DLPNO-CCSD(T)/CBS//B3LYP-D4 plus ωB97M-V/SMD solvation predicts that the solution-phase reaction Si(NH₂)₄ + H₂O → NH₃ + Si(OH)(NH₂)₃ (solvent: water) (1 molar in pure water, molecules treated as undissociated, explicit solvent omitted) (remark: checked against only a few measurements) has a Gibbs energy of reaction at 25 °C of -50.5 kJ/mol.

ωB97M-V//ωB97X-D3(BJ) predicts that gaseous MoH2 (name: molybdenum dihydride) has a change in the cation's energy on relaxing from the neutral's geometry (the cation is rearranged) of -1.29 eV.